Formula & System & Functional & Remark & Out-of-plane polar cation-anion offset in cation plane 1 [Å] & Out-of-plane polar cation-anion offset in cation plane 2 [Å] & Out-of-plane polar cation-anion offset in cation plane 3 [Å] & Out-of-plane polar cation-anion offset in cation plane 4 [Å] & Out-of-plane polar cation-anion offset in cation plane 5 [Å] & Out-of-plane polar cation-anion offset in cation plane 6 [Å] \\
\hline
wurtzite Al$_{0.67}$Sc$_{0.33}$N(0001) film sandwiched between Ta-terminated TaN(111) electrodes under short-circuit conditions & 8 cation planes thick, ordered alloy with zigzag chains of the rarer cation, rock-salt TaN strained to fit the film, abrupt single-domain model, polarized from bottom to top, with one N vacancy in the outermost layer at the bottom interface, one per 55 Å², neutral cell, planes counted from the interface that the polarization points away from & r2SCAN+rVV10 & not checked against measurements; the electrode is strained by up to 5.4%; an electrode reconstructed & 0.36 & 0.47 & 0.48 & 0.48 & 0.48 & 0.48 \\
ferroelectric t-PbZr$_{0.5}$Ti$_{0.5}$O$_3$(001) (P4mm) between (001)-oriented chromium plates with no voltage across them & 16 cation planes thick, ending in (Zr,Ti)O2 below and PbO above, ordered alloy, bcc Cr strained to fit the film, abrupt single-domain model, polarized away from the top interface, planes counted from the interface that the polarization points away from & r2SCAN+rVV10 & not checked against measurements & 0.54 & 0.36 & 0.48 & 0.36 & 0.48 & 0.36 \\